Computed values

[r2SCAN+U] Ba2FeCrO5 (Ima2): mean atomic volume = 15.6 Å3/atom
[r2SCAN+rVV10] Pd2Ir2S5 (P1): enthalpy of formation = -0.40 eV atom⁻¹
[r2SCAN+U] Ni5GeO4(BO3)2 (P21/c): mean atomic volume = 9.2 Å3/atom
[DFT-r2SCAN] Cs4CI3 (R-3m): mean atomic volume = 48.5 Å3/atom
[DFT-r2SCAN] Cr7N (P4/nmm): enthalpy of formation = -0.21 eV atom⁻¹
[r2SCAN+rVV10] BiSc2O5 (C2/c): mean atomic volume = 13.4 Å3/atom
[DFT-r2SCAN] LaF3 (P-3m1): ρ = 4.56 g/cc, ΔE vs. competing phases = 99 meV atom⁻¹, crystal binding energy relative to isolated atoms = 6.05 eV atom⁻¹; vs expt.: LaF3 (P-3c1): density 5.941 g/cm³ (single crystal, 299 K), cohesive energy 6.13 eV per atom (heats of formation)
[r2SCAN+rVV10] FeIn2SiSe6 (P-4): enthalpy of formation = -0.54 eV atom⁻¹
[DFT-r2SCAN] NaTiSe2 (R-3m) (remark: the magnetic order is undecided): net spin moment = 0.00 μ_B/atom
[DFT-r2SCAN] Pd2HfO5 (P2/m) (remark: the magnetic order is undecided): site magnetic moment (max.) = 0.28 μB, volume magnetization μ_0M = 0.02 T, modulus of the electron spin polarization P(E_F) = 41 %, min(E_non-FM) − E_FM = 0.0 meV per magnetic atom
[DFT-r2SCAN] LiHfPtAl (F-43m): ρ = 10.91 g/cc, ΔE vs. competing phases = -110 meV atom⁻¹, crystal binding energy relative to isolated atoms = 5.27 eV atom⁻¹
[DFT-r2SCAN] Fe5CoSn2 (Amm2): enthalpy of formation = 0.06 eV atom⁻¹
[DFT-r2SCAN] Ti2TaVN6 (C2/m): enthalpy of formation = -1.32 eV atom⁻¹
[r2SCAN+rVV10] Na15Sn4ReO18F2 (P-1): modulus of elasticity in shear = 55 GPa, Young's modulus E = 134 GPa
[DFT-r2SCAN] Y2Fe2GaGe2Si (Amm2): enthalpy of formation = -0.59 eV atom⁻¹
[DFT-r2SCAN] hexagonal-diamond Ge (P63/mmc), (10-10) surface: work function Φ = 4.59 eV; vs expt.: Ge (Fd-3m): work function 4.4 eV (300 K)
[r2SCAN+rVV10] CsRb2TlAt4 (R-3m), (11-23) facet: γ_surf = 0.23 J/m²
[r2SCAN+rVV10] Mn2CrSbS6 (P1): enthalpy of formation = -0.75 eV atom⁻¹
[DFT-r2SCAN] Ni3In2O6 (C2/m): modulus of elasticity in shear = 73 GPa, Young's modulus E = 188 GPa
[DFT-HSE06] Eu3Cu2Se4 (R-3m) (remark: the magnetic order is undecided): net spin moment = 2.33 μ_B/atom
[DFT-r2SCAN] Ta2VN5 (C2/m): mean atomic volume = 12.1 Å3/atom
[DFT-r2SCAN] Ti2TaC (Fddd), no spin: ρ = 8.21 g/cc, crystal binding energy relative to isolated atoms = 6.65 eV atom⁻¹, density of states at the Fermi energy = 0.791 per eV per atom
[DFT-r2SCAN] Sr2LaSbO6 (P21/c): enthalpy of formation = -2.85 eV atom⁻¹
[DFT-r2SCAN] Rb2NiSe3 (Pnma): mean atomic volume = 29.9 Å3/atom
[r2SCAN+rVV10] GaGeBi2 (R-3m): net spin moment = 0.00 μ_B/atom
[DFT-r2SCAN] NiMnTi2N4 (P2/c): ρ = 5.29 g/cc, ΔE vs. competing phases = 129 meV atom⁻¹, crystal binding energy relative to isolated atoms = 5.57 eV atom⁻¹
[HSEsol] Cs3Au3Bi2 (R-3m): mean atomic volume = 37.0 Å3/atom
[r2SCAN+rVV10] In5BiSe (C2/m): mean atomic volume = 28.9 Å3/atom
[r2SCAN+U] FeF3 (P21/m), (100) facet: γ_surf = 0.61 J/m²
[DFT-PBEsol] Cu5Ga3 (Pmm2): enthalpy of formation = -0.10 eV atom⁻¹
[r2SCAN+U] CoZrRuO6 (Pna21): enthalpy of formation = -2.02 eV atom⁻¹
[DFT-r2SCAN] Cd2InSbTe2 (Imm2): net spin moment = 0.00 μ_B/atom